Simulation summary

H-covered Ge(110), reaction SiH4(g) + H* → SiH3* + H2(g) (exchange with a surface group; the molecule's Si atom gives one of its own H atoms to the leaving group, and takes the surface's) at a surface Ge atom, 1.36 nm² cell
functional: transition-state theory on RPBE//r2SCAN+rVV10
remark: not checked against measurements; a lower path may exist
log10 of the rate of crossing the barrier in s⁻¹ (from the gas at 1 Torr, per free site, 300 °C): -14.8
log10 of the rate of crossing the barrier in s⁻¹ (from the gas at 1 Torr, per free site, 400 °C): -11.8
log10 of the rate of crossing the barrier in s⁻¹ (from the gas at 1 Torr, per free site, 500 °C): -9.4

α-cristobalite SiO2(101) with 4.9 single silanols per nm², etch step (*NH)3SiF + CH3F(g) → (*NH)2SiF2 + *NH(CH3) (CH3F breaking the Si-N back bond; NH in place of three of the site's O neighbours), 1.63 nm² cell
functional: transition-state theory on rev-vdW-DF2//r2SCAN+rVV10
remark: r2SCAN+rVV10 missed its lab check on barriers
log10 of the rate of crossing the barrier in s⁻¹ (from the gas at 1 Torr, per free site, 25 °C): -35.5
log10 of the rate of crossing the barrier in s⁻¹ (from the gas at 1 Torr, per free site, 250 °C): -19.7
log10 of the rate of crossing the barrier in s⁻¹ (from the gas at 1 Torr, per free site, 600 °C): -11.0
log10 of the rate constant of crossing the barrier in s⁻¹ (from the adsorbed state, 25 °C): -30.4
log10 of the rate constant of crossing the barrier in s⁻¹ (from the adsorbed state, 250 °C): -12.6
log10 of the rate constant of crossing the barrier in s⁻¹ (from the adsorbed state, 600 °C): -3.2

dimer-reconstructed Si(100)-(2×1) surface with each dimer atom capped by one Cl, etch step (*Si)2GeCl2 + Cl2(g) → (*Si)GeCl3 + *SiCl (Cl2 breaking the Ge-Si back bond; once the site has reacted with 1 Cl2; Ge in place of the reacting Si atom), 1.18 nm² cell
functional: transition-state theory on HSE06-D3(BJ)//r2SCAN+rVV10 with a CCSD(T) cluster correction
remark: r2SCAN+rVV10 missed its lab check on barriers; a lower path may exist; includes the strain of a crowded layer
log10 of the rate of crossing the barrier in s⁻¹ (from the gas at 1 Torr, per free site, 25 °C): -10.7
log10 of the rate of crossing the barrier in s⁻¹ (from the gas at 1 Torr, per free site, 250 °C): -5.1
log10 of the rate of crossing the barrier in s⁻¹ (from the gas at 1 Torr, per free site, 600 °C): -2.1
log10 of the rate constant of crossing the barrier in s⁻¹ (from the adsorbed state, 25 °C): -3.5
log10 of the rate constant of crossing the barrier in s⁻¹ (from the adsorbed state, 250 °C): 2.9

otherwise H-saturated Si(110), reaction Ge2H6(g) → GeH3* + GeH3* (dissociative adsorption; GeH3 goes to the Si atom and GeH3 to the Ge atom) at two bonded surface atoms (bare Si and bare Ge), 1.25 nm² cell
functional: transition-state theory on r2SCAN+rVV10
remark: this method missed its lab check on barriers
log10 of the rate of crossing the barrier in s⁻¹ (from the gas at 1 Torr, per free site, 400 °C): 1.1
log10 of the rate of crossing the barrier in s⁻¹ (from the gas at 1 Torr, per free site, 600 °C): 1.3
log10 of the rate of crossing the barrier in s⁻¹ (from the gas at 1 Torr, per free site, 800 °C): 1.4
log10 of the rate of crossing the barrier in s⁻¹ (from the gas at 1 Torr, per free site, 1000 °C): 1.5
log10 of the rate constant of crossing the barrier in s⁻¹ (from the adsorbed state, 400 °C): 8.8
log10 of the rate constant of crossing the barrier in s⁻¹ (from the adsorbed state, 600 °C): 9.7